* Na3Fr2I5 (space group C2/m): PET-MAD-S 1.6 (machine-learned potential) arithmetic mean of the Voigt and Reuss shear moduli 5.97 GPa, Hill Young's modulus EH 15.59 GPa, Voigt-Reuss-Hill Poisson ratio ν_VRH 0.305, aggregate compressional wave velocity VP 2.231 km s⁻¹, vt (polycrystal) 1.182 km s⁻¹, elastic-constant Debye temperature TD 110.9 K
* Ca4Sr2TeSe5 (space group C2), +3.38% shear strain between [100] and [010]: SevenNet-l3i5+D3(BJ) (machine-learned potential) lowest zone-center optical phonon frequency (negative if imaginary) 75.34 cm-1
* Li4AgAu3S4 (space group C2/m): RS-DDH computed electronic band gap 2.31 eV
* Zn4CdMgSe2Te4 (space group C222): optB86b-vdW computed electronic band gap 1.01 eV
* Al7As2Sb5 (space group R3m), +1% uniaxial strain along [11-20]: HSE computed minimum direct band gap 1.050 eV, elastic strain energy 0.781 meV/atom, uniaxial normal stress (compression negative) 0.908 GPa
* HgAg2SiSeTe3 (space group Cm): HSE (remark: without LO-TO splitting) highest Γ-point phonon frequency 410 cm-1
* Ba2N2Br (space group C2/c): HSE computed electronic band gap 0.00 eV
* VTaC2 (space group P4mm): GGA-PBEsol (remark: without LO-TO splitting) highest Γ-point phonon frequency 758 cm-1
* ZrNbAs (space group P4/nmm): r²SCAN theoretical density 7.796 g/cc, average nearest-neighbor distance ⟨dNN⟩ 2.755 Å, lattice parameter a 3.853 Å, lattice constant c 7.433 Å, average distance from the Zr site to its 5 nearest neighbors 2.797 Å
* Sn2Ge2Te5Se3 (space group P1): HSE computed electronic band gap 0.32 eV
* A15 AuTa3: HSE electronic density of states near the Fermi level (within about 0.2 eV) 1.091 states/eV per atom
* Ni3Si (space group Pm-3m), +1% uniaxial strain along [110]: GFN1-xTB (tight binding) (remark: without LO-TO splitting) highest Γ-point phonon frequency 159 cm-1